Computed values

Within ωB97X-D3(BJ), an intermediate of the gas-phase addition MoO2(acac)2 + NH3 → Mo(NH2O)(acac)2(OH) (singlet, whose only reacting bonds are the old H-N and the new N-O; acac: acetylacetonate) is found to have a length of the H–N bond that is cleaved in the reaction of 1.03 Å, a Mayer bond order for the hydrogen–nitrogen bond that undergoes cleavage in the reaction of 0.94, a d(H–O) for the bond formed by the reaction of 3.59 Å, a Mayer bond order of the H–O bond formed in the reaction of 0.00, a d(N–O) for the bond formed by the reaction of 1.39 Å and a Mayer bond order of the N–O bond formed in the reaction of 1.06.
Within ωB97X-D3(BJ), an intermediate of the gas-phase protolysis Si(CH3)3(N(CH3)2) + HBr → SiBr(CH3)3 + HN(CH3)2 (singlet state, with the old Si-N and the new H-N as its only reacting bonds) is found to have a d(H–N) for the bond formed by the reaction of 1.10 Å and a Mayer bond order of the H–N bond formed in the reaction of 0.67.